transition-state theory on HSE06-D3(BJ)//r²SCAN+rVV10 gives the reaction SiH3CH3(g) → SiH2CH3* + H* (dissociative adsorption) at neighbouring atoms of two dimers in one row (bare Si and bare Si) on otherwise hydrogen-covered silicon (001)-(2×1) surface (2.36 nm² cell) (remark: r2SCAN+rVV10 missed its lab check on barriers) a common logarithm of the rate constant in s⁻¹ for the adsorbed reactant to cross the barrier at 800 °C of 11.7 and a common logarithm of the rate constant in s⁻¹ for the adsorbed reactant to cross the barrier at 1000 °C of 11.8.
transition-state theory on HSE06-D3(BJ)//r²SCAN+rVV10 predicts that the reaction O-SiH(NMe2)2* → O-SiH2(NMe2)* + MeN=CH2 (β-hydride elimination; following O-H* + SiH(NMe2)3 → O-SiH(NMe2)2* + HNMe2; the grafted Si is bonded to one O of the surface) on non-crystalline SiO2 with 4.1 surface OH per nm² (1.45 nm² cell) (remark: not checked against measurements; one patch of a glass that a learned potential made) has a log10[k(100 °C)/s⁻¹] of -29.1, a log10[k(200 °C)/s⁻¹] of -20.4, a log10[k(300 °C)/s⁻¹] of -14.8 and a log10[k(400 °C)/s⁻¹] of -10.8.
transition-state theory on HSE06-D3(BJ)//r²SCAN+rVV10 predicts that the reaction SiH2Cl* → SiHCl* + H* (decomposition of an adsorbed fragment; the group's H moves to a surface Si atom that is three or more bonds from its site, and its Si atom bonds to a surface Ge atom that is two bonds from its site) at the two atoms of one dimer (Si-SiH2Cl and Si-Cl) on otherwise clean silicon(001)-2×1 with one germanium atom in the nearest like top site not bonded to the site (2.36 nm² cell) (remark: r2SCAN+rVV10 missed its lab check on barriers; a bare dimer is flat rather than buckled in some state; a spin crossing wasn't calculated; a structure isn't fully relaxed) has a log10[k(400 °C)/s⁻¹] of 6.2, a log10[k(600 °C)/s⁻¹] of 7.8, a log10[k(800 °C)/s⁻¹] of 8.7 and a log10[k(1000 °C)/s⁻¹] of 9.4.